DFT results

According to r2SCAN, of the electrons alone, at long wavelengths, TlSe-type thallium indium telluride has an index of refraction of 3.250 and an optical birefringence of 0.185. At the PBE+D3, of the electrons alone, at long wavelengths level, niobium dioxychloride (space group Pnma) shows an index of refraction of 2.056 and an optical birefringence of 0.072. At the r2SCAN, of the electrons alone, at long wavelengths level, Li5NCl2 (space group P-6m2) shows an index of refraction of 1.822 and an optical birefringence of 0.008. At the r2SCAN, of the electrons alone, at long wavelengths level, Li3La3W2O12 (space group P1) shows an index of refraction of 2.089 and an optical birefringence of 0.053.